DFT results

MnFe3In4 (P4/mmm, tetragonal) by DFT-PBEsol → ΔEf 0.3 eV per atom
MoMn3 (Cmcm) by HLE17 (remark: doubtful) → theoretical energy band gap 0.0 eV